Compound & Space group & Case & Theory & Volume per atom [A^3/atom] \\
\hline
rhombohedral Cu2PdZn2 & R-3m & - & PET-OMat-S (machine-learned potential) & 13.4 \\
AlGa2N3 & Cmc21 & -1.5% uniaxial strain along [001] & PET-OMAD-S (machine-learned potential) & 11.0 \\
Li2MgSiS4 & I-4 & -1% biaxial strain in the (001) plane & PBEsol & 19.9 \\
rhombohedral Na3Te4V & R3m & at 3 GPa & HSE06 & 27.4 \\